{"compound": "N₂TiZr", "space_group": "P4/mmm", "method": "r2SCAN", "absorption cross section per particle volume (C_abs/V) for a small sphere immersed in water, 400 to 700 nm [μm²/μm³]": 49, "absorption cross section per particle volume (C_abs/V) for a small sphere immersed in water, 700 to 1350 nm [μm²/μm³]": 1.7}
{"compound": "cesium cadmium orthophosphate", "space_group": "P2₁", "method": "r2SCAN shifted to the HSE06 gap", "static index of refraction (electronic only)": 1.64, "electronic dielectric constant": 2.70, "real part of the complex refractive index at 589 nm": 1.66, "zero-frequency electronic birefringence Δn(0)": 0.012, "589 nm birefringence": 0.013, "Abbe number (νd)": 56}
{"compound": "HfNb2In", "space_group": "Imm2", "method": "r2SCAN", "bare intraband plasma frequency ħω_p [eV]": 3.70, "minimum principal-axis bare plasma energy ħω_p,min [eV]": 2.94, "lowest bulk plasmon energy [eV]": 16.81, "−ε1/ε2 at 633 nm": 0.16, "opaque-surface solar absorptance α_sol [%]": 41, "daylight transmission at 10 nm thickness [%]": 24}
{"compound": "LaNiRh₂", "space_group": "R3̄m", "method": "r2SCAN", "distance between the nearest nickel and rhodium atoms [angstrom]": 2.51, "distance between the nearest lanthanum and rhodium atoms [angstrom]": 3.05, "distance between the nearest lanthanum and nickel atoms [angstrom]": 3.08}
{"compound": "Al₂₂GdO₃₄", "space_group": "P1̄", "method": "r2SCAN", "first-order pressure coefficient of the electronic gap [meV/GPa]": 14.5, "calculated dE_g/d ln V [eV]": -2.35, "d ln M/d ln V": 0.03, "K [GPa]": 162}
{"compound": "AgHf", "space_group": "P4/nmm", "method": "r2SCAN", "absorption cross section per particle volume (C_abs/V) for a small sphere immersed in water, 400 to 700 nm [μm²/μm³]": 11, "absorption cross section per particle volume (C_abs/V) for a small sphere immersed in water, 700 to 1350 nm [μm²/μm³]": 3.9}
{"compound": "IrPtZn₂", "space_group": "P4/mmm", "method": "r2SCAN", "average net Bader charge per Ir atom [e]": -0.66, "average net Bader charge per Pt atom [e]": -0.64, "average net Bader charge per Zn atom [e]": 0.65}
{"compound": "FrLiMgPo₂", "space_group": "I4̄m2", "method": "r2SCAN+rVV10 shifted to the HSE06 gap", "static index of refraction (electronic only)": 2.40, "electronic dielectric constant": 5.76, "real part of the complex refractive index at 589 nm": 2.70, "zero-frequency electronic birefringence Δn(0)": 0.005, "589 nm birefringence": 0.011, "direct optical absorption onset E_onset at 1 μm⁻¹ [eV]": 2.15}
{"compound": "dicesium tetrabromocuprate", "space_group": "P4/mmm", "method": "r2SCAN+rVV10 shifted to the HSE06 gap", "calculated onset–gap separation (E_onset − E_gap) [eV]": 0.03, "direct optical absorption onset E_onset at 10 μm⁻¹ [eV]": 2.32, "absorption coefficient at 589 nm from direct transitions [per μm]": 0.00, "ideal solar cell efficiency for a 0.5 μm thick absorber with direct absorption only [%]": 9.2}
{"compound": "La₂S₃Y", "space_group": "I4/mmm", "method": "r2SCAN", "ωp [eV]": 5.16, "vF,rms [×10⁵ m/s]": 6.67, "resistivity–mean free path product (ρλ) [×10⁻¹⁶ Ω m²]": 13.1, "lowest plasma frequency ωp [eV]": 4.89, "ħω_p (max) [eV]": 5.29, "resistivity × MFP along the best axis [×10⁻¹⁶ Ω m²]": 12.4}
{"compound": "Al₂CuHf", "space_group": "P4/mmm", "method": "r2SCAN", "bulk modulus K [GPa]": 124}
{"compound": "Mn₃O₁₀Sr₄", "space_group": "Cmce", "method": "r2SCAN+U", "electron effective mass me* along the c direction [mₑ]": 8.9, "electron effective mass me* along the a direction [mₑ]": 9.8}
{"compound": "SrPa(BO3)2", "space_group": "R-3", "method": "r2SCAN", "electron band mass [mₑ]": 1.80}
{"compound": "FeLaMnO₅", "space_group": "Pbam", "method": "r2SCAN+U shifted to the HSE06 gap", "static index of refraction (electronic only)": 2.26, "electronic dielectric constant": 5.13, "real part of the complex refractive index at 589 nm": 2.38, "zero-frequency electronic birefringence Δn(0)": 0.176, "589 nm birefringence": 0.223, "direct optical absorption onset E_onset at 1 μm⁻¹ [eV]": 3.19}
{"compound": "Y2NiZn5", "space_group": "Cmcm", "method": "r2SCAN", "average net Bader charge per Y atom [e]": 1.66, "average net Bader charge per Ni atom [e]": -1.08, "average net Bader charge per Zn atom [e]": -0.45}
{"compound": "K₄Se₈Tb₃Tm", "space_group": "R3̄m", "method": "r2SCAN+rVV10 shifted to the HSE06 gap", "static index of refraction (electronic only)": 2.29, "electronic dielectric constant": 5.23, "real part of the complex refractive index at 589 nm": 2.43, "zero-frequency electronic birefringence Δn(0)": 0.126, "589 nm birefringence": 0.175, "direct optical absorption onset E_onset at 1 μm⁻¹ [eV]": 3.47}
{"compound": "CoNbO₇Sr₃", "space_group": "Aea2", "method": "r2SCAN+U", "electron effective mass me* along the a direction [mₑ]": 0.34, "electron effective mass me* along the b direction [mₑ]": 0.34}
{"compound": "Au₃Ca₂Ga₄Rh", "space_group": "P4̄m2", "method": "r2SCAN", "imaginary part of the dielectric constant due to interband transitions at 3 eV": 7.9, "imaginary part of the dielectric constant due to interband transitions at 5 eV": 5.9}
{"compound": "Br₂SiY₂", "space_group": "P3̄m1", "method": "r2SCAN+rVV10 shifted to the HSE06 gap", "static index of refraction (electronic only)": 3.50, "electronic dielectric constant": 12.2, "real part of the complex refractive index at 589 nm": 1.97, "zero-frequency electronic birefringence Δn(0)": 1.169, "589 nm birefringence": 1.496, "direct optical absorption onset E_onset at 1 μm⁻¹ [eV]": 0.83}
{"compound": "BiCa₃Mn₄O₁₂", "space_group": "Pm", "method": "r2SCAN+U", "elastic constant C11 [GPa]": 293, "elastic constant C12 [GPa]": 145, "elastic constant C13 [GPa]": 117, "elastic constant C22 [GPa]": 288, "elastic constant C23 [GPa]": 119, "elastic constant C33 [GPa]": 273}
{"compound": "Co₃MnS₄", "space_group": "P4̄3m", "method": "r2SCAN", "first-order pressure coefficient of the electronic gap [meV/GPa]": -79.4, "calculated dE_g/d ln V [eV]": 3.10, "calculated dE_g^dir/d ln V [eV]": 4.62, "d ln M/d ln V": 0.45, "K [GPa]": 39.0}
{"compound": "CaF₆U", "space_group": "Fm3̄m", "method": "r2SCAN+U", "average net Bader charge per Ca atom [e]": 1.72, "average net Bader charge per U atom [e]": 2.89, "average net Bader charge per F atom [e]": -0.77}
{"compound": "B₆Lu₂Os", "space_group": "Pbam", "method": "r2SCAN", "worst-axis resistivity scaling figure of merit ρ0 × λ [×10⁻¹⁶ Ω m²]": 111}
{"compound": "LaMnO₆SrTa", "space_group": "Pc", "method": "r2SCAN+U", "magnitude of the Mn spin magnetic moment with spin-orbit coupling [μB]": 4.22}